{"compound": "SrB2C2", "system": "thin film exposing the (100) face, thickness ≈ 8 Å, indexed as {110} in the underlying tetragonal cell", "method": "MGGAC", "CBM depth below vacuum [eV]": 3.30}
{"compound": "Y3AuAl3Ge2", "space_group": "P31m", "system": "Hf substituting for Y, 1 in 9", "method": "r2SCAN+D3(BJ)-ATM", "average DOS within approximately ±0.4 eV of the Fermi level [states/eV per atom]": 0.421}
{"compound": "BaSe2S(100) surface", "space_group": "P-42_1m", "system": "7.1 Å thick", "method": "mTASK", "ionization potential [eV]": 5.36}
{"compound": "Gd2Co2B3C", "space_group": "P1", "method": "DFT-PBEsol", "mean atomic volume [Å³/atom]": 12.9}
{"compound": "Cs8SeCl5Br2", "space_group": "C2/m", "system": "near pair", "method": "PET-OMat-S (machine-learned potential)", "defect–defect interaction energy (negative if attractive) [eV]": 0.288}
{"compound": "Sn5Te6(110) surface", "space_group": "C2/m", "system": "12.4 Å thick", "method": "r2SCAN+D3(BJ)-ATM", "average DOS within approximately ±0.2 eV of the Fermi level [states/eV per atom]": 0.432}
{"compound": "MgCd2S2Se", "space_group": "Imm2", "system": "Sb substituting for Se, 1 in 5", "method": "DFT-HSE06", "unit cell dimension a [Å]": 4.118, "lattice constant b [Å]": 4.228, "lattice constant c [Å]": 17.98, "avg. dopant–NN distance (4 neighbors) [Å]": 2.771, "relative change in volume per atom [%]": 1.556}
{"compound": "WRh", "system": "(110) film, about 8 Å thick ({100} on the underlying cubic axes), with Ir for the outermost Rh", "method": "DFT-PBEsol", "mean distance to the closest neighbouring atom [Å]": 2.644, "separation of the outermost nuclei along the surface normal [Å]": 5.646, "distance from a substituted site to the nearest host atom in the film [Å]": 2.633}